Within PBE+D3(BJ), BaSrPb6 (space group Fm-3m) (remark: doubtful: the cell and its end members may not have kept one structure) is found to have an energy of mixing from SrPb3 and BaPb3 in the Pm-3m structure of 5.554 meV/atom.